DFT results

At the r2SCAN level, CuPd6Ti2 [Fmmm] shows an interband ε2 (0.5 eV) of 57, an interband ε2 (0.75 eV) of 46, an interband ε2 (1 eV) of 41, an interband ε2 (1.25 eV) of 39, an interband ε2 (1.5 eV) of 33 and an interband ε2 (2 eV) of 26.

According to r2SCAN, Pt2Y3 [P-3m1] has an interband ε2 (3 eV) of 6.6 and an interband ε2 (5 eV) of 11.

According to r2SCAN, AuPdHf [C2/m] has an interband ε2 (0.5 eV) of 12, an interband ε2 (0.75 eV) of 5.4, an interband ε2 (1 eV) of 8.0, an interband ε2 (1.25 eV) of 12, an interband ε2 (1.5 eV) of 12 and an interband ε2 (2 eV) of 8.4.

At the r2SCAN level, BiAuMg2 [P4/mmm] shows an interband ε2 (0.5 eV) of 38, an interband ε2 (0.75 eV) of 62, an interband ε2 (1 eV) of 40, an interband ε2 (1.25 eV) of 21, an interband ε2 (1.5 eV) of 17 and an interband ε2 (2 eV) of 9.8.

According to r2SCAN, Zn5MoHf6 [Cmmm] has an interband ε2 (0.5 eV) of 30, an interband ε2 (0.75 eV) of 22, an interband ε2 (1 eV) of 22, an interband ε2 (1.25 eV) of 25, an interband ε2 (1.5 eV) of 28 and an interband ε2 (2 eV) of 25.

According to r2SCAN+rVV10, SnAuSe [Pnma] has an interband ε2 (0.5 eV) of 19, an interband ε2 (0.75 eV) of 21, an interband ε2 (1 eV) of 26, an interband ε2 (1.25 eV) of 25, an interband ε2 (1.5 eV) of 21 and an interband ε2 (2 eV) of 22.

At the r2SCAN level, RhNi2Zr [P4/mmm] shows an interband ε2 (3 eV) of 26 and an interband ε2 (5 eV) of 11.

At the r2SCAN+rVV10 level, Y4AlSe3 [Cmmm] shows an interband ε2 (0.5 eV) of 23, an interband ε2 (0.75 eV) of 22, an interband ε2 (1 eV) of 19, an interband ε2 (1.25 eV) of 15, an interband ε2 (1.5 eV) of 12 and an interband ε2 (2 eV) of 9.0.

According to r2SCAN, AgPd5As2 [Immm] has an interband ε2 (3 eV) of 9.8 and an interband ε2 (5 eV) of 6.4.

According to r2SCAN, Pt2ErSi [Pnma] has an interband ε2 (3 eV) of 13 and an interband ε2 (5 eV) of 8.0.

According to r2SCAN, Ba2CaAlSn2 [Ibam] has an interband ε2 (3 eV) of 15 and an interband ε2 (5 eV) of 4.2.

At the r2SCAN level, V4Ge2CN [P-3m1] shows an interband ε2 (0.5 eV) of 76, an interband ε2 (0.75 eV) of 69, an interband ε2 (1 eV) of 38, an interband ε2 (1.25 eV) of 35, an interband ε2 (1.5 eV) of 26 and an interband ε2 (2 eV) of 18.

According to r2SCAN, Sc6GaBi2 [P-62m] has an interband ε2 (3 eV) of 11 and an interband ε2 (5 eV) of 8.4.

At the r2SCAN level, AgCu4Ca [F-43m] shows an interband ε2 (3 eV) of 8.1 and an interband ε2 (5 eV) of 4.3.

According to r2SCAN, Rh7Er4Ge6 [Im-3m] has an interband ε2 (3 eV) of 17 and an interband ε2 (5 eV) of 9.0.

According to r2SCAN, TlPdLa [P-62m] has an interband ε2 (3 eV) of 13 and an interband ε2 (5 eV) of 7.8.

At the r2SCAN level, Pt8La2Ge [Amm2] shows an interband ε2 (0.5 eV) of 56, an interband ε2 (0.75 eV) of 47, an interband ε2 (1 eV) of 41, an interband ε2 (1.25 eV) of 39, an interband ε2 (1.5 eV) of 35 and an interband ε2 (2 eV) of 23.

According to r2SCAN, AlPt2Li4Ge [P-4m2] has an interband ε2 (0.5 eV) of 81, an interband ε2 (0.75 eV) of 54, an interband ε2 (1 eV) of 28, an interband ε2 (1.25 eV) of 16, an interband ε2 (1.5 eV) of 12 and an interband ε2 (2 eV) of 4.4.

At the r2SCAN level, MgSc5P6 [C2/m] shows an interband ε2 (3 eV) of 11 and an interband ε2 (5 eV) of 9.3.

According to r2SCAN, Ca2GeSi [Amm2] has an interband ε2 (3 eV) of 13 and an interband ε2 (5 eV) of 7.2.

At the r2SCAN level, PtAu2Sn4 [C2/m] shows an interband ε2 (0.5 eV) of 61, an interband ε2 (0.75 eV) of 61, an interband ε2 (1 eV) of 45, an interband ε2 (1.25 eV) of 38, an interband ε2 (1.5 eV) of 31 and an interband ε2 (2 eV) of 26.

According to r2SCAN, Al2Zn9Mg3 [Immm] has an interband ε2 (3 eV) of 12 and an interband ε2 (5 eV) of 1.9.

At the r2SCAN level, In5Ru4La9 [I4/mmm] shows an interband ε2 (3 eV) of 16 and an interband ε2 (5 eV) of 6.4.

At the r2SCAN level, Mg4Ir2Au [I4/mmm] shows an interband ε2 (0.5 eV) of 59, an interband ε2 (0.75 eV) of 21, an interband ε2 (1 eV) of 18, an interband ε2 (1.25 eV) of 16, an interband ε2 (1.5 eV) of 15 and an interband ε2 (2 eV) of 16.